Computed values

## α-Ga2O3 (R-3c) with Mo on 3.12% of the Ga sites (1.3×10²¹ cm⁻³), periodic array of neutral dopants, at the undoped r2SCAN lattice, no spin-orbit coupling
r2SCAN results
remark: not checked against measurements
mean position of the majority-spin Mo d resonance in the conduction band with respect to the valence band top: 6.89 eV
lower edge of the majority-spin Mo d band in the conduction band relative to the VBM: 6.69 eV
majority-spin Mo d CB resonance, upper edge above E$_{v}$: 6.99 eV
filling of the majority-spin Mo d level in the conduction band: 0.0 %
Mo site-projected fraction of the majority-channel Mo d-like CB states: 35 %

## MgZnO$_{2}$ in space group Pmc2₁ doped to 1.3×10²¹ cm⁻³ with Mo on the Zn sublattice (6.25% of sites), ordered alloy, periodic array of neutral dopants, at the undoped r2SCAN lattice, site symmetry 1, no spin-orbit coupling
LAK on r²SCAN geometries results
remark: not checked against measurements; another form is close in energy, and other methods may prefer it; its carriers are neither clearly free nor bound
mean position of the majority-spin Mo d resonance in the conduction band with respect to the valence band top: 4.34 eV
lower edge of the majority-spin Mo d band in the conduction band relative to the VBM: 4.12 eV
majority-spin Mo d CB resonance, upper edge above E$_{v}$: 4.48 eV
filling of the majority-spin Mo d level in the conduction band: 0.0 %
Mo site-projected fraction of the majority-channel Mo d-like CB states: 63 %